Computed values

With HSE06+D3, we obtain for Li2CdSnTe4 in #121 a net magnetic moment μ of 0.00 Bohr magnetons per atom. Calculations on weberite-type Ag2NiCrF7 in #74 with r²SCAN+U (remark: the magnetic order is undecided) yield a net magnetic moment μ of 0.09 Bohr magnetons per atom.